## amorphous In-Ga-Zn-O (In:Ga:Zn = 3:1:2), O atom (bonded to 1 In, 1 Ga and 1 Zn; 3.18 Å from the defect) at an O vacancy holding one H (charge -1; as H on metal; the missing O was bonded to 1 In, 1 Ga and 2 Zn; nearest metals Ga at 2.0 Å, Zn at 2.1 Å, Zn at 2.1 Å, In at 2.5 Å and Ga at 3.3 Å)
r2SCAN results
remark: not checked against measurements; a learned potential made the glass; it may ionize in a larger cell; metals trap two of the electrons, and in HSE06 such forms are almost never as stable as charge +1; without the cell's charged background, about 0.2 eV higher per unit of positive charge; with the core hole its sign may differ
initial-state ΔBE(O 1s) vs. the O mean in the defect-free film: -0.22 eV
O 1s binding energy shift in the initial-state approximation, relative to the same atom without the defect: -0.06 eV

## amorphous In-Ga-Zn-O (In:Ga:Zn = 2:1:2), O atom (bonded to 2 In, 1 Ga and 1 Zn; 2.88 Å from the defect) at an O vacancy holding one H (charge -1; as H on metal; the missing O was bonded to 2 In and 2 Zn; nearest metals In at 2.0 Å, Zn at 2.0 Å, In at 2.1 Å, Zn at 2.3 Å and Ga at 3.4 Å)
r2SCAN results
remark: not checked against measurements; a learned potential made the glass; it may ionize in a larger cell; metals trap two of the electrons, and in HSE06 such forms are almost never as stable as charge +1; without the cell's charged background, about 0.2 eV higher per unit of positive charge; with the core hole its sign may differ
initial-state ΔBE(O 1s) vs. the O mean in the defect-free film: -0.06 eV
O 1s binding energy shift in the initial-state approximation, relative to the same atom without the defect: -0.12 eV

## monoclinic HfO₂, S_{O}–Mg_{Hf} complex, charge +1, spin 1/2, on the O site with 3 Hf at a mean 2.08 Å, about C1 symmetry, nucleus: O with 3 Hf at 2.10 to 2.18 Å and 1 Mg at 2.13 Å, 2.92 Å from the atom with the most spin
DD-PBE0 on HSE06 geometries results
remark: this charge is never the stable one
¹⁷O A_iso: -7.52 MHz
axial component of the ¹⁷O hyperfine tensor, (A∥ − A_iso)/2: -3.05 MHz
net spin within the atom's Voronoi cell: 0.018 electrons

## gaseous WCl5(NEt2), name: pentachloro(diethylamido)tungsten
G0W0@ωB97X-D3(BJ)//ωB97X-D3(BJ) results
remark: not checked against measurements
IE of occupied level 1, numbered from the top with degenerate levels merged: 9.9 eV
IE of occupied level 2, numbered from the top with degenerate levels merged: 10.5 eV
IE of occupied level 3, numbered from the top with degenerate levels merged: 11.1 eV
IE of occupied level 4, numbered from the top with degenerate levels merged: 11.3 eV
IE of occupied level 5, numbered from the top with degenerate levels merged: 12.2 eV
IE of occupied level 6, numbered from the top with degenerate levels merged: 12.3 eV

## SiO₂(101) (α-cristobalite, 4.9 single silanols/nm²), reaction O-AlEt2* + H2O2 → O-AlEt(OOH)* + C2H6 (co-reactant's ligand exchange; following O-H* + AlEt3 → O-AlEt2* + C2H6; the grafted Al is bonded to one O and one OH of the surface), simulation cell of area 1.63 nm²
RPBE//r2SCAN+rVV10 results
remark: not checked against measurements; includes a rearrangement after desorption
volatile by-product desorption energy: -0.52 eV

## gaseous Ni(dmae)2, name: bis(2-dimethylaminoethoxo)nickel
ωB97M-V//ωB97X-D3(BJ) results
singlet–triplet electronic energy gap (ET − ES): 0.15 eV

## Re (space group P6₃/mmc, #194), Bi diffusion by exchange with a vacancy, substitutional on the Re site, paired with V_Re
PBEsol on r2SCAN geometries results
remark: not checked against measurements
3D migration barrier: 2.14 eV
maximum saddle-point energy of the dopant-moving jumps, with the lowest dopant–vacancy pair as zero: 0.78 eV
impurity–vacancy binding energy (positive if attractive): 0.88 eV

## amorphous-phase Ga₂O₃, O atom (bonded to 3 Ga at 1.80 to 2.10 Å), defect-free, melt-quenched sample 6
r2SCAN with semicore states results
remark: such values missed their lab check; a learned potential made the glass
¹⁷O quadrupolar coupling constant C_Q: 4.96 MHz

## second intermediate in the aqueous cleavage of the Si-O bond of Si-OH at a bridgehead of the cage Si(OSiH2O)3SiH (a cluster model of SiO2) by H3PO4, 3 further explicit waters, etchant at 1 mol/L, associative path; at this point: adduct
ωB97M-V/SMD//B3LYP-D4 results
Wiberg bond order between the central Si and the leaving O: 0.36
charge of the central Si in Knizia's intrinsic atomic orbital scheme: 1.88 e
IAO-derived partial atomic charge on the O being displaced: -0.69 e

## CHCHCHCC* on Al-terminated Ni₂Al₃(101̄1)
rev-vdW-DF2 results
net Bader charge of the adsorbate: -3.72 e
adsorption-induced work function shift Δφ for a surface area of 1.21 nm² per adsorbate: 0.06 eV
highest-frequency harmonic mode of the adsorbate: 2998 cm-1

## reaction Cu(hfac)(vtms)* → Cu(hfac)* + vtms* on Cu(111), hfac: hexafluoroacetylacetonate, vtms: vinyltrimethylsilane, SiC5H12
harmonic transition-state theory on RPBE//rev-vdW-DF2 results
remark: only an estimate, as no saddle converged
log10 kb (s⁻¹ per site, unit coverages) at 300 °C: 1.7
log₁₀ of the surface reaction probability per collision from the gas phase at 300 °C: -24.3

## monoclinic (P21/c) ZrO2 with Be on 3.12% of the cation sites and compensating vacancies on 1.56% of the O sites, clamped to the polar phase's (001) plane at +2% biaxial strain, in its own lowest orientation, one quasi-random Zr31BeO63 cell
HSE06 on r2SCAN+rVV10 geometries results
remark: not checked against measurements
energy above the polar Pca2_1 film: -99.7 meV per formula unit

## ordered Mg₀.₁₂₅Zn₀.₈₇₅Se (space group F4̄3m, #216), Be_{Mg} defect, ordered phase of the alloy, optimal growth conditions for incorporation, chemical potentials of -0.17 eV (Be) and -1.24 eV (Mg) relative to their elemental references
r2SCAN with HSE06 band edges results
remark: not checked against measurements
formation energy (charge +2, Fermi level at VBM): 0.70 eV
formation energy (charge 0, Fermi level at VBM): -0.02 eV
formation energy (EF = Eg/2): -0.02 eV

## pristine (0001) facet of Ti, ordered monolayer of the carboxylic acid C7H6O2 (R-COOH → RCOO* + ½ H2, R = phenyl), 3.37 molecules/nm², 1 per cell
rev-vdW-DF2 results
remark: not checked against measurements; r2SCAN+rVV10's magnetism here may be an artefact
work function of the bare surface: 4.58 eV

## CH on Si-terminated tetragonal WSi₂(112) in the presence of preadsorbed nitrogen (12.1 × 10¹⁴ atoms/cm²), A = 1.24 nm²
optB88-vdW//rev-vdW-DF2 results
remark: the same calculation in rev-vdW-DF2 missed its lab check on clean surfaces; the surface itself rearranges; the layer rearranges into a higher form than its reference, and a lower one may exist; the layer has a lower arrangement that the search missed; may include a further rebuilding of the surface
reaction energy of formation from gaseous CH₄ and gaseous H₂: 0.90 eV
ΔΔE_ads vs. clean surface (positive = weaker binding): 0.15 eV

## parallel bilayer of CaI2 with its upper layer shifted 1/6 of the cell's long diagonal from AbC CaB stacking, bottom-up stacking notation with anions in capitals, the AbC AbC registry lies at 1/3
r2SCAN+rVV10 results
remark: not checked against measurements
bilayer energy minus that of the AbC AbC stacking sequence: 47.22 meV per unit cell
interlayer spacing d (between the facing atomic planes): 3.941 Å